Calculated properties

1. orthorhombic ordered PbZr0.5Ti0.5O3 (space group Pmm2, #25): SevenNet-l3i5 (machine-learned potential) (remark: without LO-TO splitting) highest zone-center phonon frequency 716 cm-1
2. trigonal Al2NP (space group P3m1, #156), (0001) plane strained biaxially by +0.5%: SevenNet-l3i5 (machine-learned potential) (remark: without LO-TO splitting) highest zone-center phonon frequency 617 cm-1
3. tetragonal WAl3 (space group I4/mmm, #139): DFT (PBE) (remark: without LO-TO splitting) highest zone-center phonon frequency 365 cm-1
4. orthorhombic HfTaSi (space group Pnma, #62): PET-OMat-S (machine-learned potential) (remark: without LO-TO splitting) highest zone-center phonon frequency 390 cm-1
5. BaSrTi2O6 (space group Cm), -2% biaxial strain in the (001) plane: rigid-ion Morse (force field) (remark: doubtful; without LO-TO splitting) highest zone-center phonon frequency 703 cm-1
6. tetragonal ordered Mg0.4Zn0.6O (space group I-4m2, #119): MACE-MPA-0+D3(BJ) (machine-learned potential) (remark: without LO-TO splitting) highest zone-center phonon frequency 599 cm-1
7. cubic NbV (space group Pm-3m, #221): DFT (PBE) (remark: without LO-TO splitting) highest zone-center phonon frequency 238 cm-1
8. tetragonal CaCdSn2 (space group P4/mmm, #123), (001) plane strained biaxially by -1.2%: PET-OMat-S (machine-learned potential) (remark: without LO-TO splitting) highest zone-center phonon frequency 187 cm-1